Q: What does PBEsol on HSE06 geometries give for an Ag$_{Zn}$ center in zinc monoxide (charge +1, spin 1, about Cs symmetry, nucleus: Zn with 4 O at 1.95 to 2.01 Å, 3.41 Å from the atom with the most spin, mean of 2 alike) (remark: the isotropic part lacks core polarization)?
A: The isotropic hyperfine coupling constant of ⁶⁷Zn is -3.97 MHz and the axial component (A∥ − A$_{iso}$)/2 of the ⁶⁷Zn hyperfine tensor is -0.72 MHz.